| Crystal | Case | Theory | Remark | Result |
|---|---|---|---|---|
| w-AlN | aluminum-site potassium (K_Al), spin magnetic moments of 1 and 0 μB in charge states +1 and 0, respectively | DFT-r2SCAN | the spin is unsure; may be a broken-symmetry spin state | offset ΔQ of the potential energy curve minima for charge states +1 and 0 1.73 amu^½ Å; largest shift in atomic position between the relaxed +1 and 0 charge states 0.18 angstrom |
| monoclinic HfO₂ | interstitial tungsten atom (Wᵢ), spin magnetic moments of 1 and 0 μB in charge states -3 and -4, respectively | DD-r2SCAN | one charge is never the lowest (negative U) | offset ΔQ of the potential energy curve minima for charge states -3 and -4 7.32 amu^½ Å; largest shift in atomic position between the relaxed -3 and -4 charge states 0.39 angstrom |